Computed values

1. Cu(C$_4$H$_4$N$_2$)(NO$_3$)$_2$·2H$_2$O [C2/c]: r2SCAN+rVV10 ΔH$_f$ -0.43 eV/atom
2. B$_2$BaO$_6$Zr [R$\bar{3}$]: r2SCAN+rVV10 ΔH$_f$ -3.22 eV/atom
3. GeLi$_2$O$_6$Te [R3]: r²SCAN ΔH$_f$ -1.74 eV/atom
4. AlCuS$_4$Sn [Imma]: r²SCAN ΔH$_f$ -0.77 eV/atom
5. BaSi4O9 [P-6c2]: r2SCAN+rVV10 ΔH$_f$ -3.15 eV/atom
6. MoN$_4$Ti$_4$ [I4/m]: r²SCAN ΔH$_f$ -1.63 eV/atom
7. orthorhombic Pr4Ga3Ge [No. 25]: r²SCAN ΔH$_f$ -0.77 eV/atom
8. Ba$_2$CuHgO$_5$Tl [I4mm]: r²SCAN ΔH$_f$ -1.55 eV/atom